First-principles data

compound; system; method; result
isolated neutral Si–Ba atom pair; lowest electronic state found, positive if the Ba end is positive; scalar-relativistic r2SCAN; "μ(R = 1.2 Å) 3.64 D; μ(R = 1.3 Å) 4.01 D; μ(R = 1.4 Å) 4.53 D; μ(R = 1.5 Å) 5.06 D; μ(R = 1.6 Å) 5.52 D; μ(R = 1.8 Å) 6.23 D"
gaseous Ag(mmp); mmp: 1-methoxy-2-methyl-2-propoxo; PBE0-D3(BJ); "dipole moment 4.19 D; highest occupied molecular orbital (HOMO) energy -5.96 eV; computed HOMO–LUMO gap 3.64 eV; zero-point energy (ZPE) 413.5 kJ mol⁻¹; S°(298 K) 426 J/(mol K); harmonic wavenumber of the most intense infrared absorption 1164 cm-1"
gaseous VS; name: vanadium monosulfide; ωB97M-V without VV10//ωB97X-D3(BJ); dipole moment 6.42 D
gaseous MoH(O)(OH)Cl2; -; ωB97X-D3(BJ); dipole moment 2.37 D
gaseous ZrCl(NMe2)3; -; PBE0-D3(BJ); "dipole moment 3.29 D; highest occupied molecular orbital (HOMO) energy -6.41 eV; computed HOMO–LUMO gap 6.03 eV; zero-point energy (ZPE) 643.8 kJ mol⁻¹; S°(298 K) 556 J/(mol K); harmonic wavenumber of the most intense infrared absorption 2976 cm-1"
isolated neutral Sr–Bi atom pair; lowest electronic state found, positive if the Bi end is positive; scalar-relativistic r2SCAN; "μ(R = 0.8 Å) -4.22 D; μ(R = 0.9 Å) -4.18 D; μ(R = 1 Å) -4.52 D; μ(R = 1.1 Å) -4.98 D; μ(R = 1.2 Å) -5.35 D; μ(R = 1.3 Å) -5.54 D"
gaseous SiHCl3; -; PBE0-D3(BJ); "dipole moment 0.80 D; highest occupied molecular orbital (HOMO) energy -9.41 eV; computed HOMO–LUMO gap 8.99 eV; zero-point energy (ZPE) 37.0 kJ mol⁻¹; S°(298 K) 315 J/(mol K); harmonic wavenumber of the most intense infrared absorption 600 cm-1"
gaseous WO2(SiH2Cl)Cl; -; ωB97X-D3(BJ); dipole moment 1.74 D
isolated neutral Al–Tc atom pair; lowest electronic state found, positive if the Tc end is positive; scalar-relativistic r2SCAN; "μ(R = 1.8 Å) 0.28 D; μ(R = 2 Å) 0.44 D; μ(R = 2.2 Å) 0.55 D"
an isolated pair of neutral Ge and Tl atoms; lowest electronic state found, positive if the Tl end is positive; scalar-relativistic r2SCAN; μ(R = 2.4 Å) 1.42 D
gaseous BMe2(OSiH3); -; PBE0-D3(BJ); "dipole moment 0.67 D; highest occupied molecular orbital (HOMO) energy -8.11 eV; computed HOMO–LUMO gap 7.84 eV; zero-point energy (ZPE) 281.1 kJ mol⁻¹; S°(298 K) 375 J/(mol K); harmonic wavenumber of the most intense infrared absorption 1361 cm-1"
gaseous Zr(NMe2)3(StBu); -; PBE0-D3(BJ); "dipole moment 2.44 D; highest occupied molecular orbital (HOMO) energy -5.95 eV; computed HOMO–LUMO gap 5.47 eV; zero-point energy (ZPE) 964.9 kJ mol⁻¹; S°(298 K) 672 J/(mol K); harmonic wavenumber of the most intense infrared absorption 2970 cm-1"